Calculated properties

Compound & Space group & Functional & Formation energy [eV atom⁻¹] \\
\hline
Mg$_3$(BO$_3$)(OH)$_3$ & P-6m2, #187 & r2SCAN+rVV10 & -2.2 \\